* amorphous oxide of In and Ga in the atomic ratio 3:1, O atom (bonded to 2 In and 1 Ga at 1.84 to 2.10 Å), melt-quench model no. 2, without defects: LAK on r²SCAN geometries (remark: such values missed their lab check; a learned potential made the glass) ¹⁷O NMR quadrupolar coupling parameter C_Q 4.86 MHz
* the reaction Rh(PF3)* → Rh* + PF3* on Rh(211): optB88-vdW//rev-vdW-DF2 (remark: this method puts whole depositions too far uphill) reaction energy for separately adsorbed reactants and products -0.06 eV
* amorphous TiO2 with 4.1 OH per nm², reaction O-H* + MoO2(acac)2 → O-MoO2(acac)* + Hacac (MoO2(acac)2 = bis(acetylacetonato)dioxomolybdenum), 1.46 nm² cell, gas at 10 Pa: transition-state theory on optB88-vdW//r²SCAN+rVV10 (remark: r2SCAN+rVV10 missed its lab check on sticking probabilities; a lower path may exist; a lower, reacted state exists; one patch of a glass that a learned potential made; the saddle may be that of another motion; with estimated vibrations) lg(r_net / s⁻¹) per site, competing pathways excluded, T = 150 °C 3.0, lg(r_net / s⁻¹) per site, competing pathways excluded, T = 250 °C 4.0, lg(r_net / s⁻¹) per site, competing pathways excluded, T = 350 °C 3.8, lg(r_net / s⁻¹) per site, competing pathways excluded, T = 450 °C 3.0
* Be–Re pair (neutral atoms, isolated), state: lowest found, energy reference: free atoms: scalar-relativistic LDA (remark: not checked against measurements; lacks spin-orbit coupling, which matters here) pair interaction energy at an interatomic distance of 0.7 Å 156.4 eV, pair interaction energy at an interatomic distance of 0.8 Å 93.19 eV, pair interaction energy at an interatomic distance of 0.9 Å 56.01 eV, pair interaction energy at an interatomic distance of 1 Å 34.18 eV, pair interaction energy at an interatomic distance of 1.1 Å 20.96 eV, pair interaction energy at an interatomic distance of 1.2 Å 12.74 eV
* substitutional Ga on one Si site 6.1 Å below the Si-terminated CoSi₂(111) surface: r²SCAN+rVV10 on rescaled rev-vdW-DF2 geometries (remark: the same calculation in rev-vdW-DF2 missed its lab check on pure metals; the thin clean slab is slightly more stable with its upper planes slid) formation energy of substitutional Ga at the Si site relative to GaH₃(g) − 3/2 H₂(g) and Si(s) -0.83 eV
* amorphous In₂O₃ (a-In₂O₃), O atom (neighbours In at 2.08 Å (which has 5 O), In at 2.14 Å (6 O), In at 2.18 Å (6 O), In at 2.41 Å (6 O)), defect-free, melt-quenched sample 1, broadened by 1 eV, energy scale aligned to the experimental peak of ZnO: r²SCAN with a full core hole (remark: not checked against measurements; a learned potential made the glass) peak absorption cross section at the oxygen K edge (1st peak out of 2) 1.30 Mb, O K-edge XAS peak cross-section (peak 2 of 2) 0.75 Mb
* reaction 2 NH2* → NH3* + NH* on Hf/N-terminated HfN(100): harmonic transition-state theory on optB88-vdW//rev-vdW-DF2 (remark: the same calculation in rev-vdW-DF2 missed its lab check on barriers; the program warned about an electronic state) log10 of the site-normalized forward rate constant in s⁻¹ at unit coverages, 200 °C 3.7, log10 of the site-normalized forward rate constant in s⁻¹ at unit coverages, 300 °C 5.8, log10 of the site-normalized forward rate constant in s⁻¹ at unit coverages, 400 °C 7.3
* gaseous Fe(triaz)2, triaz: 1,3-diisopropyltriazenido: ωB97M-V//PBE0-D3(BJ) ground-state spin multiplicity 5